Mo1 Ta3 (No. 129) by PBEsol => theoretical bandgap 0.00 eV
high-temperature tetragonal niobium oxyphosphate, +1.6% biaxial strain in the (100) plane by HSE06 (remark: without LO-TO splitting) => maximum zone-center phonon frequency (no LO-TO splitting) 1177 1/cm